Simulation summary

Compound & Space group & Case & Theory & Calculated band gap [eV] \\
\hline
TiNb2AlC3 & R3m & - & hybrid DFT (HSE06) & 0.00 \\
SrYAu2Zn2 & C2/m & - & DFT (r2SCAN) & 0.00 \\
Ni2SnSb & P-6m2 & (0001)-plane biaxial strain: +2.4%, cell clamped out of plane & DFT (PBEsol) & 0.00 \\
rhombohedral KNbO3 & R3m & -0.5% biaxial strain in the (10-10) plane & RS-DDH & 3.78 \\